Task: estimate the RPBE ΔSCF on r²SCAN+rVV10 geometries result for a surface Ir atom (bonded to H and 9 Ir; 1.2 Å below the adsorbate-free surface's top heavy atom) beside intact adsorbed C2H6 on Ir(111) with a quarter monolayer of O adsorbed at fcc hollows in a (2×2) pattern (surface coverage 0.98 nm⁻²).
Answer: core-level Ir 4f7/2 binding energy (from the Fermi level, calibrated to one measured line) 60.20 eV and core-level Ir 4f7/2 binding-energy shift (relative to the substrate's own line) -0.61 eV